First-principles data

| Compound | System | Functional | Remark | Ground-state Hf partial charge from intrinsic atomic orbitals [e] |
|---|---|---|---|---|
| a-HfO₂/a-InGa₃Zn₂O₈ stack | Hf atom (bonded to 6 O at 2.00 to 2.25 Å; 2.6 Å from the defect's centre; 0.1 Å into the amorphous HfO2 from the interface) at an O vacancy (charge +2; 2.0 Å into the amorphous HfO2 from the interface) in a stack | hybrid DFT (HSE06) | one small model of the interface | 1.53 |